Simulation summary

Q: What does r2SCAN+rVV10 give for Si(100)-p(2×2) + 13.5 Cl/nm², adsorbed on the bare buckled-dimer surface (1.18 nm² cell) (remark: a rebuilt layer, which a real surface needn't reach)?
A: The number of broken back bonds in the cell is 8.

Task: estimate the ωB97X-D3(BJ) result for gaseous TaCl4(O2CH) (name: tetrachloro(formato)tantalum).
Answer: largest Cl-Ta-O angle 156 degrees and O-Ta-O angle 60 degrees

Task: estimate the HSE result for wurtzite AlN co-doped with Ca (25% of cation sites) and Zr (25% of cation sites) (stress-free, one quasi-random Al24Ca12Zr12N48 cell) (remark: the same calculation in r2SCAN+rVV10 missed its lab check).
Answer: optical permittivity perpendicular to c 5.07 and optical permittivity along c 5.23

Task: estimate the r2SCAN+rVV10 result for a surface Si atom (bonded to 3 N, and to F of the adsorbate; 1.9 Å below the adsorbate-free surface's top heavy atom) beside reacted XeF2 (split into Xe (with no bond to the surface) and 2 × F (on Si)) on amorphous Si3N4 surface with 4.3 NH2 and 4.3 NH groups per nm² (coverage 0.86 per nm²) (remark: one small patch, and a learned potential made the glass; the surface is metastable, as it has a lower form; other products may be lower).
Answer: shortest bond length Si-N 1.69 Å, longest bond length Si-N 1.84 Å and bond length Si-F (to the adsorbate) 1.61 Å

Task: estimate the ωB97X-D3(BJ) result for gaseous GeCl3⁺ (singlet, cation of: trichlorogermyl radical).
Answer: Ge-Cl distance (center to ligand) 2.038 Å and Cl-Ge-Cl angle 120 degrees

Task: estimate the GGA-PBEsol result for perovskite CaTiO3 with 2 Al for Ti and 1 O vacancy in 8 formula units (lowest arrangement found, stress-free, space group P1) (remark: not checked against measurements).
Answer: lowest zone-center optical phonon (39-atom cell, no LO-TO splitting) 52 cm-1 and highest zone-center optical phonon (39-atom cell, no LO-TO splitting) 891 cm-1

Task: estimate the scalar-relativistic r2SCAN result for a two-atom system of uncharged Sc and Os in free space (lowest electronic state found, relative to the separate atoms) (remark: not checked against measurements; lacks spin-orbit coupling, which matters here).
Answer: interaction energy (1.6 Å apart) 0.139 eV, interaction energy (1.8 Å apart) -3.272 eV and interaction energy (2 Å apart) -4.430 eV

Q: What does ωB97M-V//ωB97X-D3(BJ) give for the gas-phase DEA channel ZrF(OH)2 + e⁻ → ZrF(OH) + OH⁻ (remark: not checked against measurements; a ground state's spin is unsure)?
A: The thermochemical threshold energy at 0 K is 4.05 eV.

Task: estimate the LAK on r2SCAN geometries result for an In atom (bonded to 6 O; 3.92 Å from the defect) at an O vacancy (charge 0; the missing O was bonded to 2 In and 1 Ga; nearest metals In at 1.6 Å, In at 1.8 Å, Ga at 2.8 Å, In at 3.2 Å and In at 3.9 Å) in amorphous In-Ga-Zn oxide (In:Ga:Zn = 4:1:1) (remark: such values missed their lab check, which had only other elements; a learned potential made the glass; includes a lasting rearrangement of the glass).
Answer: quadrupole coupling C_Q of ¹¹⁵In 239 MHz

Task: estimate the RPBE//rev-vdW-DF2 result for the reaction Co(EtCp)2* + O* → Co(cyclo[C(CHCH3)CHCHCHCH])(EtCp)* + OH* on Co(0001) (remark: no saddle, and the path may rise further; the top lies below the separated reactants or products).
Answer: energy of the proposed path's top above the separately adsorbed reactants 1.05 eV

Task: estimate the r²SCAN result for Pt on Zr's site in monoclinic ZrO2 (space group P21/c) (in its lowest form at each charge) (remark: the supercell may bias an open shell's anisotropy; not checked against measurements).
Answer: slope of the formation energy with tensile biaxial strain in the (001) plane (charge +1, Fermi level at the valence band top) 136 meV/% and slope of the formation energy with tensile strain under uniaxial stress along [100] (charge +1, Fermi level at the valence band top) 22 meV/%

Task: estimate the ωB97M-V//ωB97X-D3(BJ) result for gaseous Sb(SiH3)⁻ (anion of: (silyl)antimony).
Answer: ground-state spin multiplicity 2

Task: estimate the ωB97X-D3(BJ) result for gaseous MoCp2Br (name: bromobis(cyclopentadienyl)molybdenum).
Answer: Hirshfeld charge on the Mo atom 0.39 e, Hirshfeld charge on each cyclopentadienyl ligand -0.03 e, Hirshfeld charge on the Br atom -0.32 e, Hirshfeld spin population on the Mo atom 0.76, Hirshfeld spin population on each cyclopentadienyl ligand 0.07 and Hirshfeld spin population on the Br atom 0.09

Task: estimate the r2SCAN+rVV10 result for a rearranged form of amorphous Ta2O5 with OH, after adsorbing 6.3 HF per nm² (1.27 nm² cell) (remark: a rebuilt layer, which a real surface needn't reach; one patch of a glass that a learned potential made).
Answer: mean Bader charge (added H bonded to 1 O) 0.64 e and mean H-O bond length (added H bonded to 1 O) 0.977 Å

Task: estimate the r2SCAN+rVV10//rev-vdW-DF2 result for Mo/N-terminated β-Mo2N(001) covered with atomic bromine (1.08 nm² cell) (remark: not checked against measurements).
Answer: mean formation energy per adsorbate (8.3 per nm², against Br2(g)) -2.32 eV, mean formation energy per adsorbate (9.3 per nm², against Br2(g)) -2.20 eV and mean formation energy per adsorbate (11.1 per nm², against Br2(g)) -1.73 eV

Task: estimate the BEEF-vdW on rescaled rev-vdW-DF2 geometries result for a single F dopant replacing a host atom 4.6 Å under the Pt(111) surface (remark: the same calculation in rev-vdW-DF2 missed its lab check on pure metals).
Answer: substitution energy (F taken from gaseous HF minus ½ H2, Pt returned to solid Pt) 2.90 eV

Q: What does PBEsol on r2SCAN geometries give for amorphous SiBCN with 8% H and one added In atom (charge +1, mean over cells) (remark: not checked against measurements; the glass is a bond-switching model; the guest binds to a flaw of the glass in some cells)?
A: The barrier to migrate 10 Å from its lowest site is 1.54 eV.

Q: What does r2SCAN + T-matrix and Boltzmann transport give for a lithium dopant on an indium site (Li_{In}) in InP (charge -2, no free-carrier scattering, 1e20 defects/cm³) (remark: this method missed its lab check on dopants that give free carriers; the defect's scattering is probably a little low; the change in the bonds probably reaches beyond the atoms calculated)?
A: The mean phonon-defect scattering rate from the force-constant change alone (0.5 THz) is 0.068 ns⁻¹, the mean phonon-defect scattering rate from the force-constant change alone (1 THz) is 1.8 ns⁻¹, the mean phonon-defect scattering rate from the force-constant change alone (1.5 THz) is 27 ns⁻¹, the mean phonon-defect scattering rate from the force-constant change alone (2 THz) is 49 ns⁻¹ and the mean phonon-defect scattering rate from the force-constant change alone (3 THz) is 47 ns⁻¹.

Task: estimate the r2SCAN+rVV10//rev-vdW-DF2 result for WO2Br* dissociation to WOBr* + O* at the (110) surface of tungsten (remark: the same calculation in rev-vdW-DF2 missed its lab check).
Answer: activation barrier from the adsorbed reactant 0.13 eV

Task: estimate the r²SCAN result for an O atom (bonded to 1 In and 2 Ga at 1.83 to 2.07 Å) in amorphous InGaZnO4 quenched at 270 K/ps (defect-free, quenched sample 5) (remark: such values missed their lab check; a learned potential made the glass).
Answer: quadrupole coupling C_Q of ¹⁷O 4.52 MHz and field-gradient asymmetry η 0.52

Q: What does r2SCAN + T-matrix and Boltzmann transport give for a gadolinium dopant on an aluminum site (Gd_{Al}) in AlN (neutral, 1e20 defects/cm³) (remark: this method missed its lab check)?
A: The lattice thermal conductivity at 300 K (perpendicular to c) is 112 W/(m K) and the lattice thermal conductivity at 300 K (along c) is 116 W/(m K).

Q: What does r2SCAN+rVV10 on rev-vdW-DF2 geometries give for an ordered monolayer of the thiol C8H18S (R-SH → RS* + ½ H2, R = octyl) on clean Au(111) (5.49 molecules per nm², 2 per cell) (remark: not checked against measurements; without the metal adatoms that real thiolates bind; without the herringbone reconstruction)?
A: The reaction energy per molecule (from the uncoated surface and the gas, negative if favourable) is -1.10 eV.

Q: What does PBE0-D3(BJ)/SMD//B3LYP-D4 with 12 explicit outer waters give for the acid–base equilibrium [Zn(NH2OH)(H2O)5]²⁺ ⇌ H⁺ + [Zn(NH2OH)(OH)(H2O)4]⁺ in aqueous medium (ligand, in any protonation state: hydroxylamine) (remark: the same calculation in ωB97M-V/SMD missed its lab check; the method's mean absolute error on like measurements is 2.2 log units)?
A: The pKa at 25 °C is 5.3.

Q: What does r2SCAN + Boltzmann transport with a constant mean free path give for BaCu2P4 (space group Fddd) (r2SCAN structure, axes a < b < c) (remark: this method missed its lab check; the bands' parts of the mean Hall coefficient nearly cancel, so unequal scattering could change even its sign)?
A: The ordinary weak-field Hall coefficient at 295 K (negative if electron-like) (field along a) is -7.93 ×10⁻¹⁰ m³/C, the ordinary weak-field Hall coefficient at 295 K (negative if electron-like) (field along b) is 7.18 ×10⁻¹⁰ m³/C, the ordinary weak-field Hall coefficient at 295 K (negative if electron-like) (field along c) is 5.30 ×10⁻¹⁰ m³/C and the ordinary weak-field Hall coefficient at 295 K (negative if electron-like) (averaged over directions) is 1.52 ×10⁻¹⁰ m³/C.

Task: estimate the ωB97M-V//ωB97X-D3(BJ) result for the gas-phase ion-pair formation e⁻ + MePO3H2 → CH3P(O)OH⁺ + OH⁻ + e⁻ (parent molecule: methylphosphonic acid) (remark: not checked against measurements).
Answer: thermochemical threshold energy at 0 K 10.88 eV

Q: What does r²SCAN give for Zn on Cu's site at the extrinsic stacking fault on (111) in Cu (space group Fm-3m)?
A: The Bader charge of Zn (on the site nearest the fault plane) is 0.24 e, the distance from Zn to its nearest atom (on the site nearest the fault plane) is 2.544 Å, the Bader charge of Zn (far from the fault) is 0.24 e, the distance from Zn to its nearest atom (far from the fault) is 2.543 Å and the relaxation volume (far from the fault) is 1.9 Å³.

Task: estimate the PBE0-D3(BJ)//ωB97X-D3(BJ) result for the gas-phase dissociation SiEtCl2 → SiEtCl + Cl (remark: not checked against measurements).
Answer: bond dissociation energy at 0 K 3.56 eV

Q: What does r2SCAN on HSE06 geometries give for a carbon–nitrogen defect pair (C_{O}–N_{O}) in alpha-Al2O3 (space group R-3c) (charge +2, spin 1/2, about C1 symmetry, nucleus: Al with 5 O at 1.86 to 2.00 Å and 1 N at 1.96 Å, 2.86 Å from the atom with the most spin) (remark: the sign means little, as η is near 1)?
A: The quadrupole coupling eQVzz/h of ²⁷Al is -2.85 MHz.

Q: What does harmonic transition-state theory on r2SCAN+rVV10//rev-vdW-DF2 give for the elementary step SiBr3* + * → SiBr2* + Br* on tetragonal WSi2(112) with Si termination (remark: the same calculation in rev-vdW-DF2 missed its lab check on barriers; the saddle has no imaginary mode on a rigid slab; the saddle is mainly another motion than the bond's breaking)?
A: The log10 of the forward rate constant in s⁻¹ (200 °C) is 10.8, the log10 of the forward rate constant in s⁻¹ (300 °C) is 11.0, the log10 of the forward rate constant in s⁻¹ (400 °C) is 11.2 and the log10 of the backward rate constant in s⁻¹ (300 °C, per site at unit coverages) is 5.8.

Q: What does rev-vdW-DF2 give for c-[C(CHC)CCHCHCH]* + O* → c-[C(CHC)CCCHCH]* + OH* on Ir(111)?
A: The C-H distance in the transition state (breaking bond) is 1.45 Å, the H-O distance in the transition state (forming bond) is 1.21 Å, the magnitude of the transition state's imaginary frequency (rigid slab) is 1435 cm-1, the net Bader charge on the adsorbate in the transition state is -1.26 e and the zero-point correction to the forward barrier is -0.15 eV.

Q: What does r2SCAN+rVV10 give for an inhibitor layer of 1-octanethiol (bound by OctSH → C8H17S* + ½ H2) on bare Ru(0001) (1.57 nm² cell, 0.6 molecules per nm²)?
A: The fraction of the surface covered by the molecules' van der Waals spheres is 0.33, the diameter of the widest opening is 7.8 Å and the mean height of the molecules' top atoms above the surface is 4.8 Å.

Task: estimate the rev-vdW-DF2//r2SCAN+rVV10 result for the reaction MoOCl4 → MoOCl3* + Cl* at a full inhibitor layer of aniline (bound by aniline → C6H6N* + ½ H2; 4.5 per nm²), less one molecule per cell, on clean TiN(100) surface (1.78 nm² cell) (remark: not checked against measurements).
Answer: transition-state energy (relative to the separated reactants) -2.83 eV, activation barrier (from the adsorbed state) 0.75 eV, shift of the transition-state energy by the inhibitor (inhibited less uninhibited surface, each at its best site) 1.64 eV and reaction energy (from the separated reactants to the adsorbed products) -2.98 eV